Computed values

| Formula | Case | Method | Remark | Result |
|---|---|---|---|---|
| thermal ALD of TiSi2 on Si-terminated C49-TiSi2(021) (axes a < c < b) from TiCpCl3, then SiHCl3, then H2 | doses: 10 Pa for 2 s then 100 Pa for 10 s then 100 Pa for 10 s, with 5 s purges | a mean-field microkinetic model on rev-vdW-DF2 (worse than guessing on published processes) | this model missed its lab check; the model has no sink for the precursor's carbon, so any that stays limits growth; some by-products' volatility is assumed; saturation is unsure, as dense layers rebuild the surface; no growth of TiSi2, with solid TiCl3 favoured; that may be false, as this functional puts deposition too far uphill | net number of Si atoms deposited per unit area per cycle at 100 °C 0.00 atoms/nm²; net number of Ti atoms deposited per unit area per cycle at 100 °C 0.00 atoms/nm²; net number of Si atoms deposited per unit area per cycle at 200 °C -0.18 atoms/nm²; net number of Ti atoms deposited per unit area per cycle at 200 °C -0.088 atoms/nm² |
| thermal ALD of Ti5Si3 on Si/Ti-terminated Ti5Si3(0001) using TiI4 and then SiH3Cl | doses: 10 Pa for 2 s then 100 Pa for 10 s, with 5 s purges | a mean-field microkinetic model on RPBE//rev-vdW-DF2 (worse than guessing on published processes) | this model missed its lab check; some by-products' volatility is assumed; etching; that may be false, as this functional puts deposition too far uphill; etching may be this functional's error | net number of Si atoms deposited per unit area per cycle at 400 °C -2.3 atoms/nm²; net number of Ti atoms deposited per unit area per cycle at 400 °C -3.9 atoms/nm² |